Simulation summary

With PBEsol, we obtain for a neutral Zn-on-Pt antisite (4-fold site) in Pt₇ZnSi₂ [I4/mmm, no. 139] (simulation box of 30 atoms) an average DOS within approximately ±0.4 eV of the Fermi level of 0.418 states/eV per atom.
With r2SCAN, we obtain for Al-site Si (next to 3 Al, 12 Fe and 1 Nb) in NbFe₈Al₃ [P3m1, no. 156] (1 in every 9 substituted) an average DOS within approximately ±0.4 eV of the Fermi level of 0.632 states/eV per atom, a spin polarisation of the electronic states near the Fermi level of -11.83 %, a total spin moment m_s of the cell of 50.56 μ_B and a largest local magnetic moment (spin contribution) of 2.494 μ_B.